Simulation summary

r²SCAN-D4//ωB97X-D3(BJ) predicts that the gas-phase dissociative electron attachment e⁻ + Ir(Me-amd)(C2H4)2 → Ir(C2H4)2⁻ + Me-amd (Me-amd: N,N'-dimethylacetamidinato) (remark: not checked against measurements) has a minimum energy thermochemically required for the reaction at 0 K of 2.56 eV.
ωB97M-V//ωB97X-D3(BJ) predicts that the gas-phase dissociative ionization e⁻ + Si(vinyl)Cl → SiCl⁺ + C2H3 + 2 e⁻ (remark: not checked against measurements) has a minimum energy thermochemically required for the reaction at 0 K of 10.78 eV.
ωB97M-V//ωB97X-D3(BJ) gives the gas-phase ion-pair formation e⁻ + Nb(NtBu)F → Nb(NtBu)⁺ + F⁻ + e⁻ (remark: not checked against measurements) a minimum energy thermochemically required for the reaction at 0 K of 8.98 eV.
PBE0-D3(BJ)//ωB97X-D3(BJ) predicts that the gas-phase ion-pair formation e⁻ + SiCp → Si⁺ + Cp⁻ + e⁻ (remark: not checked against measurements) has a minimum energy thermochemically required for the reaction at 0 K of 9.61 eV.
ωB97M-V//ωB97X-D3(BJ) gives the gas-phase EI fragmentation RhH(PF$_3$)$_3$ + e⁻ → [Rh(PF$_3$)$_3$]⁺ + H + 2e⁻ (remark: not checked against measurements) a minimum energy thermochemically required for the reaction at 0 K of 10.48 eV.
r²SCAN-D4//ωB97X-D3(BJ) gives the gas-phase dissociative ionization e⁻ + SnBr2I → SnBr2 + I⁺ + 2 e⁻ (remark: not checked against measurements) a minimum energy thermochemically required for the reaction at 0 K of 11.41 eV.
ωB97M-V//ωB97X-D3(BJ) gives the gas-phase dissociative ionization e⁻ + InMe3(PMe3) → InMe3 + PMe3⁺ + 2 e⁻ (remark: not checked against measurements) a minimum energy thermochemically required for the reaction at 0 K of 8.49 eV.
r²SCAN-D4//ωB97X-D3(BJ) gives the gas-phase dissociative ionization e⁻ + MoO2Cl2(SMe2) → MoO2Cl(SMe2)⁺ + Cl + 2 e⁻ (remark: not checked against measurements) a minimum energy thermochemically required for the reaction at 0 K of 10.63 eV.